Computed values

formula & symmetry & case & method & result & observed \\
\hline
inverse Heusler Mn$_2$NiGa & No. 216 & - & DFT (r2SCAN) & crystallographic density D$_x$ 7.64 g/cc; atomisation energy per atom 3.74 eV/atom; electronic DOS g(E$_F$) 0.49 per eV per atom & - \\
Sr$_2$PtBi & No. 63 & - & DFT-PBE & crystallographic density D$_x$ 7.37 g/cc; decomposition energy ΔE$_d$ (compound minus competing phases) 161 meV per atom; atomisation energy per atom 3.54 eV/atom; electronic DOS g(E$_F$) 0.54 per eV per atom & - \\
NiFe4Ti3O12 & P1 & - & r2SCAN+U & crystallographic density D$_x$ 4.95 g/cc; decomposition energy ΔE$_d$ (compound minus competing phases) 25 meV per atom & - \\
ordered CoSeBr$_{0.5}$Cl$_{0.5}$ & No. 25 & - & r2SCAN+rVV10 & crystallographic density D$_x$ 5.44 g/cc; decomposition energy ΔE$_d$ (compound minus competing phases) 112 meV per atom; atomisation energy per atom 3.52 eV/atom; electronic DOS g(E$_F$) 0.16 per eV per atom & - \\
MgV4O5 & R3m & - & r2SCAN+U & crystallographic density D$_x$ 5.15 g/cc; decomposition energy ΔE$_d$ (compound minus competing phases) 52 meV per atom & - \\
LiCoF4 & Cc & - & r2SCAN+U & crystallographic density D$_x$ 3.73 g/cc & - \\
NbBe$_3$ & No. 166 & - & DFT (r2SCAN) & crystallographic density D$_x$ 4.74 g/cc; atomisation energy per atom 4.72 eV/atom; electronic DOS g(E$_F$) 0.29 per eV per atom & density 4.726 g/cm³ (X-ray density) \\
Li$_2$PbGeS$_4$ & No. 121 & - & DFT-PBE & crystallographic density D$_x$ 4.10 g/cc; decomposition energy ΔE$_d$ (compound minus competing phases) -8 meV per atom; atomisation energy per atom 3.59 eV/atom & density 4.244 g/cm³ (tetragonal, 173 K, calculated from X-ray cell) \\
AlCr$_2$SeCl$_7$ & No. 8 & - & r2SCAN+rVV10 & crystallographic density D$_x$ 3.13 g/cc; decomposition energy ΔE$_d$ (compound minus competing phases) 37 meV per atom; atomisation energy per atom 3.64 eV/atom & - \\
Na$_3$ThCl$_7$ & No. 186 & - & r2SCAN+rVV10 & crystallographic density D$_x$ 3.31 g/cc; decomposition energy ΔE$_d$ (compound minus competing phases) 43 meV per atom; atomisation energy per atom 4.03 eV/atom & - \\
NaOH & Pnma & - & DFT-PBE & crystallographic density D$_x$ 1.72 g/cc; decomposition energy ΔE$_d$ (compound minus competing phases) 21 meV per atom; atomisation energy per atom 3.46 eV/atom & NaOH (Cmcm): density 2.03 g/cm³, cohesive energy 999.75 kJ/mol (enthalpy of atomisation at 298 K) \\
MoSi$_2$N$_4$ & No. 194 & - & r2SCAN+rVV10 & crystallographic density D$_x$ 4.85 g/cc; atomisation energy per atom 6.14 eV/atom & - \\
RbBa$_2$Ta$_3$O$_{10}$ & No. 107 & - & DFT (r2SCAN) & crystallographic density D$_x$ 7.29 g/cc; decomposition energy ΔE$_d$ (compound minus competing phases) 40 meV per atom; atomisation energy per atom 6.69 eV/atom & - \\
RbAg$_2$F$_5$ & No. 65 & - & DFT (r2SCAN) & crystallographic density D$_x$ 5.08 g/cc; decomposition energy ΔE$_d$ (compound minus competing phases) 23 meV per atom; atomisation energy per atom 3.13 eV/atom & - \\
NaAg$_3$Te$_2$ & No. 4 & - & DFT-PBE & crystallographic density D$_x$ 6.72 g/cc; decomposition energy ΔE$_d$ (compound minus competing phases) 38 meV per atom; atomisation energy per atom 2.52 eV/atom; electronic DOS g(E$_F$) 0.006 per eV per atom & - \\
LiPt$_2$O$_3$ & No. 12 & non-spin-polarized & DFT (r2SCAN) & crystallographic density D$_x$ 9.34 g/cc; atomisation energy per atom 4.41 eV/atom & - \\